Computed values

Calculations on Zr2O (space group P-3m1, trigonal) with isotropic Eliashberg theory in r²SCAN yield a superconducting temperature by isotropic Eliashberg theory in r2SCAN, with any correction for spin-orbit coupling of 0.2 K.

With Eliashberg theory (on r²SCAN's linear response, with PBEsol's spin-orbit correction), we obtain for Sc2SbS (space group R-3m, rhombohedral) (spin-orbit: if heavy) a superconducting temperature by isotropic Eliashberg theory in r2SCAN, with any correction for spin-orbit coupling of 0.8 K, a superconducting temperature by anisotropic Eliashberg theory in r2SCAN, with any correction for spin-orbit coupling of 0.9 K, an electron-phonon coupling λ of 0.45, a logarithmic mean energy of the phonons that couple in r2SCAN, with any correction for spin-orbit coupling of 19.3 meV, a Sommerfeld coefficient γ in r2SCAN, with any correction for spin-orbit coupling of 6.51 mJ/(mol K²) and a London penetration depth without defects in r2SCAN, with any correction for spin-orbit coupling of 62 nm.

With isotropic Eliashberg theory in r²SCAN, we obtain for ScNbB3 (space group Cmcm) a superconducting temperature by isotropic Eliashberg theory in r2SCAN, with any correction for spin-orbit coupling of 0.1 K.

With Eliashberg theory (on r²SCAN's linear response, with PBEsol's spin-orbit correction), we obtain for BaSrPtZn (space group Amm2, orthorhombic) (spin-orbit: if heavy) a superconducting temperature by isotropic Eliashberg theory in r2SCAN, with any correction for spin-orbit coupling of 0.0 K, a superconducting temperature by anisotropic Eliashberg theory in r2SCAN, with any correction for spin-orbit coupling of 0.0 K, an electron-phonon coupling λ in r2SCAN, with any correction for spin-orbit coupling of 0.33, a logarithmic mean energy of the phonons that couple in r2SCAN, with any correction for spin-orbit coupling of 7.9 meV, a Sommerfeld coefficient γ in r2SCAN, with any correction for spin-orbit coupling of 7.29 mJ/(mol K²) and a product of λ and the phonons' mean square energy of 32.6 meV².

With isotropic Eliashberg theory in r²SCAN, we obtain for Mg7In5 (space group C2/m, monoclinic) a superconducting temperature by isotropic Eliashberg theory in r2SCAN, with any correction for spin-orbit coupling of 1.0 K.

With isotropic Eliashberg theory in r²SCAN, we obtain for CaSc4Rh5 (space group P4/mmm, tetragonal) a superconducting temperature by isotropic Eliashberg theory in r2SCAN, with any correction for spin-orbit coupling of 0.0 K.

With isotropic Eliashberg theory in r²SCAN, we obtain for Ti8C4N (space group R-3m, rhombohedral) a superconducting temperature by isotropic Eliashberg theory in r2SCAN, with any correction for spin-orbit coupling of 0.0 K.

With isotropic Eliashberg theory in r²SCAN, we obtain for Tc2Si (space group I4/mmm, tetragonal) a superconducting temperature by isotropic Eliashberg theory in r2SCAN, with any correction for spin-orbit coupling of 1.0 K.

Calculations on rock-salt ScS (space group Fm-3m) with isotropic Eliashberg theory in r²SCAN yield a superconducting temperature by isotropic Eliashberg theory in r2SCAN, with any correction for spin-orbit coupling of 8.5 K.

Calculations on CaLa2In3 (space group P-3m1, trigonal) with isotropic Eliashberg theory in r²SCAN yield a superconducting temperature by isotropic Eliashberg theory in r2SCAN, with any correction for spin-orbit coupling of 1.1 K.

With isotropic Eliashberg theory in r²SCAN, we obtain for Y3S4 (space group Cmmm) a superconducting temperature by isotropic Eliashberg theory in r2SCAN, with any correction for spin-orbit coupling of 0.0 K.

With isotropic Eliashberg theory in r²SCAN, we obtain for Pd2Zn (space group I4/mmm, tetragonal) a superconducting temperature by isotropic Eliashberg theory in r2SCAN, with any correction for spin-orbit coupling of 0.0 K.

With isotropic Eliashberg theory in r²SCAN, we obtain for TiCuAl2 (space group P4/mmm) a superconducting temperature by isotropic Eliashberg theory in r2SCAN, with any correction for spin-orbit coupling of 0.0 K.

With isotropic Eliashberg theory in r²SCAN, we obtain for ErMgAg (space group P-62m, hexagonal) a superconducting temperature by isotropic Eliashberg theory in r2SCAN, with any correction for spin-orbit coupling of 0.3 K.

Calculations on SrAg (space group Cmcm, orthorhombic) (spin-orbit: if heavy) with isotropic Eliashberg theory in r²SCAN yield a superconducting temperature by isotropic Eliashberg theory in r2SCAN, with any correction for spin-orbit coupling of 0.0 K.

Calculations on Dy2RhGa3 (space group Cm) with isotropic Eliashberg theory in r²SCAN yield a superconducting temperature by isotropic Eliashberg theory in r2SCAN, with any correction for spin-orbit coupling of 2.1 K.

Calculations on CoNiSi4 (space group P4/mmm) with isotropic Eliashberg theory in r²SCAN yield a superconducting temperature by isotropic Eliashberg theory in r2SCAN, with any correction for spin-orbit coupling of 0.0 K.

Calculations on Mn5Si3-type Zr5Si3 with isotropic Eliashberg theory in r²SCAN yield a superconducting temperature by isotropic Eliashberg theory in r2SCAN, with any correction for spin-orbit coupling of 0.0 K.

Calculations on Zr2ZnIn3 (space group I-4m2, tetragonal) (spin-orbit: if heavy) with isotropic Eliashberg theory in r²SCAN yield a superconducting temperature by isotropic Eliashberg theory in r2SCAN, with any correction for spin-orbit coupling of 0.0 K.

With isotropic Eliashberg theory in r²SCAN, we obtain for Sc3Mg2Zr (space group P4/mmm, tetragonal) a superconducting temperature by isotropic Eliashberg theory in r2SCAN, with any correction for spin-orbit coupling of 0.4 K.

With isotropic Eliashberg theory in r²SCAN, we obtain for LiMg6Rh2 (space group P4_2/mnm, tetragonal) a superconducting temperature by isotropic Eliashberg theory in r2SCAN, with any correction for spin-orbit coupling of 0.0 K.

With isotropic Eliashberg theory in r²SCAN, we obtain for Pd3B (space group Pnma, orthorhombic) a superconducting temperature by isotropic Eliashberg theory in r2SCAN, with any correction for spin-orbit coupling of 0.0 K.

Calculations on C14 ScRu2 with isotropic Eliashberg theory in r²SCAN yield a superconducting temperature by isotropic Eliashberg theory in r2SCAN, with any correction for spin-orbit coupling of 8.1 K.

Calculations on Y3ZnS2 (space group Immm, orthorhombic) with isotropic Eliashberg theory in r²SCAN yield a superconducting temperature by isotropic Eliashberg theory in r2SCAN, with any correction for spin-orbit coupling of 0.0 K.